DFT results

In2Ga3As5 (C2), (100) surface, 9.2 Å film; PBEsol; electron affinity (EA): 4.01 eV
AlGa₅Se₃S₃, Se_Ga (q = 0) center (next to 1 Al, 2 S and 1 Se) in a sheet, 36 atoms/cell; r²SCAN (remark: doubtful); electron affinity (EA): 5.65 eV
(100) tetragonal SrHfO₃ surface (I4/mcm, no. 140), 5.7 Å thin film; r²SCAN; electron affinity (EA): 1.31 eV
(112̄0) rhombohedral CsBiF₆ surface (R3̄, no. 148), 4.0 Å thin film; PBE; electron affinity (EA): 6.14 eV
SnGeTe2 (Cm), (010) surface, 8.6 Å film; LDA; electron affinity (EA): 4.07 eV
zinc-blende HgSe (F-43m), (110) surface, 19.9 Å film; PBE+D3(BJ); electron affinity (EA): 5.19 eV
trigonal ordered AlSe₀.₅S₀.₅ (P3̄m1, no. 164), two-dimensional crystal, 1 layer thick; RPBE+D3 (remark: doubtful); electron affinity (EA): 3.55 eV
(110) chalcopyrite LiGaTe₂ surface, 9.1 Å thin film; HSEsol; electron affinity (EA): 3.66 eV